Computed values

crystal, space group, case, functional, remark, a_iso(²⁷Al) [MHz], b(²⁷Al) = (A_∥ − A_iso)/2 [MHz]
alpha-aluminium oxide, "R-3c, No. 167", "O-site C next to Al-site Zn (C(O)–Zn(Al)), charge 0, spin 1/2, about C1 symmetry, nucleus: Al with 5 O at 1.87 to 1.98 Å and 1 C at 1.94 Å, 1.94 Å from the atom with the most spin", DD-PBE0 on HSE06 geometries, this charge is never the stable one; the isotropic part lacks core polarization, -39.2, -0.52
wurtzite AlN, P63mc, "B on Al's site next to interstitial H, charge 0, spin 1/2, about Cs symmetry, nucleus: Al with 4 N at 1.89 to 1.96 Å, 3.28 Å from the atom with the most spin", HSE06, this charge is never the stable one; the isotropic part lacks core polarization, 69.3, 3.29